DFT results

A pair made of substitutional C and substitutional Zn in Si (charge -1, Cs but nearly C3v symmetry, local vibrational mode: the 3rd highest of 3) was studied in RPBE at r²SCAN's lattice, where its harmonic wavenumber for a supercell of 64 lattice sites with single-k-point sampling equals 531 cm⁻¹.
The band of the Si-O stretch of O bonded to Ru and Si (one mode per cell) at the reacting site after the step O-H* + Ru(EtCp)(dmpd) → O-Ru(EtCp)* + Hdmpd (dmpd = 2,4-dimethylpentadienyl) on α-cristobalite SiO2(101) with 4.9 single silanols per nm² (1.6 nm² cell) was studied in r²SCAN+rVV10 (remark: such values missed their lab check in r2SCAN+rVV10; the product may have lower forms), where its harmonic normal-mode frequency equals 1014 cm⁻¹ and its harmonic freq. (deuterated, H → D) equals 1014 cm⁻¹.
Within PBEsol at r²SCAN's lattice, a pair made of a substitutional Ca impurity at the Hf site and the H interstitial in monoclinic HfO2 (space group No. 14) (charge -1, C1 symmetry, local vibrational mode: the highest of 3, mainly a stretch of O-H) (remark: rough, as the stretch pulls hard on its neighbours) is found to have a mode frequency (harmonic) of 2748 cm⁻¹.